{"formula": "Sm3CoAlS7", "sg": "P63", "xc": "HSE06", "remark": "4f levels left out", "calculated minimum direct band gap [eV]": 1.96}
{"formula": "ordered Sr0.5Ca0.5P", "sg": "P-62m", "xc": "HSE06", "calculated minimum direct band gap [eV]": 1.83, "calculated band-gap energy (incl. SOC) [eV]": 1.12}
{"formula": "C3H7NNiO7", "sg": "P212121", "xc": "HSE06", "calculated minimum direct band gap [eV]": 5.89}
{"formula": "Hg1 I2 Pb1", "sg": "R3m", "xc": "HSE06", "calculated minimum direct band gap [eV]": 2.32, "calculated band-gap energy (incl. SOC) [eV]": 1.57, "calculated minimum vertical band gap in the presence of SOC [eV]": 1.57}
{"formula": "Ag1 S3 Sn2 Te1", "sg": "R-3m", "xc": "HSE06", "calculated minimum direct band gap [eV]": 1.05, "calculated band-gap energy (incl. SOC) [eV]": 0.49, "calculated minimum vertical band gap in the presence of SOC [eV]": 1.03}
{"formula": "F7 Nb1 Sr1", "sg": "P21/m", "xc": "HSE06", "calculated minimum direct band gap [eV]": 6.96, "calculated band-gap energy (incl. SOC) [eV]": 6.88}
{"formula": "Bi1 Br8 Na1 Pb2", "sg": "P2/m", "xc": "HSE06", "calculated minimum direct band gap [eV]": 3.40, "calculated band-gap energy (incl. SOC) [eV]": 2.19, "calculated minimum vertical band gap in the presence of SOC [eV]": 2.41}
{"formula": "Cr1 O6 V2", "sg": "P42/mnm", "xc": "HSE06", "calculated minimum direct band gap [eV]": 0.39}
{"formula": "In1 Li1 Mg2 Te4", "sg": "I-42m", "xc": "r²SCAN+rVV10", "calculated minimum direct band gap [eV]": 2.31, "calculated band-gap energy (incl. SOC) [eV]": 2.01}
{"formula": "Mn3Fe2Sn(PO4)6", "sg": "P1", "xc": "r²SCAN+U", "calculated minimum direct band gap [eV]": 0.63, "calculated band-gap energy (incl. SOC) [eV]": 0.64}
{"formula": "C12H24B2F8Na5NdO21", "sg": "R32", "xc": "HSE06", "remark": "4f levels left out", "calculated minimum direct band gap [eV]": 6.98}
{"formula": "Al2 Li2 N8 O1 Sr4 Ta2", "sg": "P21/c", "xc": "HSE06", "calculated minimum direct band gap [eV]": 3.90, "calculated band-gap energy (incl. SOC) [eV]": 3.76, "calculated minimum vertical band gap in the presence of SOC [eV]": 3.90}
{"formula": "C30H24CuN6O10S2", "sg": "P-1", "xc": "r²SCAN+rVV10", "calculated minimum direct band gap [eV]": 1.24}
{"formula": "C13H14MnNO3", "sg": "C2", "xc": "HSE06", "calculated minimum direct band gap [eV]": 5.09, "calculated band-gap energy (incl. SOC) [eV]": 5.07}
{"formula": "Cs2Pd(N3)4", "sg": "P21/c", "xc": "r²SCAN", "calculated minimum direct band gap [eV]": 1.91}
{"formula": "Ag3 F8 P1", "sg": "C222", "xc": "HSE06", "calculated minimum direct band gap [eV]": 3.24, "calculated band-gap energy (incl. SOC) [eV]": 3.19}
{"formula": "C4H8CuF2N2O2", "sg": "P21/c", "xc": "HSE06", "calculated minimum direct band gap [eV]": 3.94}
{"formula": "rock salt-derived Mg2NbN3", "sg": "C2/m", "xc": "HSE06", "calculated minimum direct band gap [eV]": 2.17, "calculated band-gap energy (incl. SOC) [eV]": 1.77}
{"formula": "SrBr2·2H2O", "sg": "C2/c", "xc": "HSE06", "calculated minimum direct band gap [eV]": 5.49, "calculated band-gap energy (incl. SOC) [eV]": 5.31, "calculated minimum vertical band gap in the presence of SOC [eV]": 5.33}
{"formula": "Bi2 Na3 Se6 Tb1", "sg": "C2/m", "xc": "r²SCAN+rVV10", "remark": "4f levels left out", "calculated minimum direct band gap [eV]": 2.39}
{"formula": "Bi2 Mn1 Na3 S6", "sg": "C2/m", "xc": "r²SCAN", "calculated minimum direct band gap [eV]": 0.18, "calculated band-gap energy (incl. SOC) [eV]": 0.07}
{"formula": "C22H34Al2N2", "sg": "P-1", "xc": "r²SCAN+rVV10", "calculated minimum direct band gap [eV]": 2.68}
{"formula": "ordered Cs0.625Rb0.375F", "sg": "R-3m", "xc": "HSE06", "calculated minimum direct band gap [eV]": 7.27, "calculated band-gap energy (incl. SOC) [eV]": 7.21}
{"formula": "C10H26Cl2MgN6O8", "sg": "P-1", "xc": "HSE06", "calculated minimum direct band gap [eV]": 4.62, "calculated band-gap energy (incl. SOC) [eV]": 4.51}